First-principles data

amorphous InGaZnO4 (cooled at 3 K/ps), O atom (neighbours Ga at 1.94 Å (which has 5 O), Zn at 2.06 Å (4 O), In at 2.25 Å (5 O), In at 2.31 Å (5 O); 2.73 Å from the defect) at an O vacancy holding one H (charge +1; as H on metal; the missing O was bonded to 3 In and 1 Zn; nearest metals Zn at 2.0 Å, In at 2.0 Å, In at 2.7 Å, In at 3.1 Å and Ga at 3.3 Å) by r²SCAN ΔSCF (remark: not checked against measurements; a learned potential made the glass; without the cell's charged background, about 0.2 eV higher per unit of positive charge) → O 1s chemical shift in binding energy, referenced to the average of all O sites in the defect-free film 0.17 eV
dried amorphous SiO2, with strained, exposed Si and 1.4 free OH per nm², O atom (bonded to H and O, and to Si of the surface; donating an H bond to O) of intact adsorbed H2O2, coverage 0.69 per nm² by HSE06 ΔSCF on r²SCAN+rVV10 geometries (remark: not checked against measurements; one small patch, and a learned potential made the glass; the surface is metastable, as it has a lower form; less sure, as electrons probably drifted into a level that the hole pulls down) → O 1s XPS chemical shift vs. O bonded to both H and O in the free H2O2 molecule 0.84 eV